Crystal, Case, Theory, Remark, d_min(Hf–O) [Å], Maximum bond distance r_max(Hf–O) [Å], Hf–C(ads) bond length [Å]
clean (001) face of HfO₂ in the monoclinic phase, "surface Hf atom (bonded to 6 O, and to C of the adsorbate; 0.8 Å below the adsorbate-free surface's top heavy atom) beside reacted AlMe3 (split into C2H6Al (on Hf and O) and CH3 (on Hf)), surface coverage 0.95 nm⁻²", r²SCAN+rVV10, "the surface is metastable, as it has a lower form; other products may be lower", 2.00, 2.45, 2.48